Computed values

When the reaction S-S + NH3 → S-NH2 + H-S of one molecule with one S-S bond in glassy GeS2 (at one 2.05 Å bond picked for a low transition state and for a low product, with the attacked S bonded to 1 S and 1 Ge, and the leaving S to 1 S and 1 Ge at an angle of 104° to the bond, with the molecule beside it, before it reacts) is calculated with r²SCAN+rVV10 (remark: a learned potential made the glass; other bonds change too), the Bader charge of the attacked S is -0.33 e, the Bader charge of the leaving S is -0.34 e, the Bader charge of the molecule's N is -1.31 e and the Bader charge of the transferred H is 0.48 e.